{"formula": "P63/mmc Nb2AlC(0001) on Fm-3m Au(110), fit 3", "xc": "r2SCAN+rVV10", "work of separation [J/m²]": 3.93, "shortest distance across [Å]": 2.68, "contact potential [eV]": -0.301}
{"formula": "L12 Zr₃Al", "xc": "r2SCAN meta-GGA", "bulk modulus [GPa]": 102}
{"formula": "In₀.₁₈₇₅Ga₀.₈₁₂₅As/Al₀.₁₂₅Ga₀.₈₇₅As₀.₈₇₅Sb₀.₁₂₅ heterojunction on GaAs(001)", "xc": "HSE06 + SOC", "electron barrier from the first layer into the second [eV]": 0.284, "hole barrier from the first layer into the second [eV]": -0.0663, "calculated first layer's gap [eV]": 1.03, "calculated second layer's gap [eV]": 1.25}
{"formula": "WSe₂ monolayer/Cr(100)", "xc": "r2SCAN+rVV10", "unrelaxed work of separation [J/m²]": 1.69, "spacing [Å]": 2.39, "work function of the contact [eV]": 4.17, "change of vacuum level on adding the sheet [eV]": -0.0616}